First-principles data

Formula  Space group  Functional  Remark  ω_max(Γ) [cm⁻¹]
CoPt3GeSi3  Pm, monoclinic  PET-OMat-S (machine-learned potential)  without LO-TO splitting  398